1. La2YSnN in P2/m: r2SCAN meta-GGA lattice constant a 4.825 Å, lattice constant b 5.114 Å, lattice constant c 5.113 Å
2. Ti7C2N5 in R-3m, O_N defect (site 2 of 3), 6.67% O: r2SCAN meta-GGA lattice constant a 3.016 Å, lattice constant c 51.71 Å, mean distance from the doped site to its 6 nearest neighbours 2.235 Å, change in volume per atom 0.368 %
3. MgNi2P2 in I4/mmm: r2SCAN meta-GGA lattice constant a 3.817 Å, lattice constant c 8.993 Å
4. CdHgS2 in R-3m, Au_Hg defect, 1 in 7: r2SCAN meta-GGA lattice constant a 4.070 Å, lattice constant c 21.82 Å, mean distance from the doped site to its 2 nearest neighbours 2.270 Å, change in volume per atom -1.651 %
5. Cd3Zn3S2Se4 in Cm, Al_Zn defect (site 2 of 3), 1 in 9: r2SCAN meta-GGA lattice constant a 15.27 Å, lattice constant b 4.107 Å, lattice constant c 9.872 Å, mean distance from the doped site to its 4 nearest neighbours 2.422 Å, change in volume per atom 1.271 %
6. Li2GeZrSe4 in P2/m, P substituting for Se (next to 1 Ge, 3 Li and 2 Zr), 1 in 16: r2SCAN meta-GGA lattice constant a 6.724 Å, lattice constant b 3.861 Å, lattice constant c 6.822 Å, mean distance from the doped site to its 6 nearest neighbours 2.645 Å, change in volume per atom -1.255 %
7. Pb3SnSe2Te2 in P4mm, Li_Sn defect, 1 in 4: r2SCAN+rVV10 lattice constant a 4.406 Å, lattice constant c 12.81 Å, mean distance from the doped site to its 6 nearest neighbours 3.149 Å, change in volume per atom -1.369 %
8. HfSnSe4 in P-3m1, As_Se defect (next to 3 Sn), 1 in 16: r2SCAN+D3(BJ) lattice constant a 3.769 Å, lattice constant c 12.54 Å, mean distance from the doped site to its 3 nearest neighbours 2.718 Å, change in volume per atom -0.061 %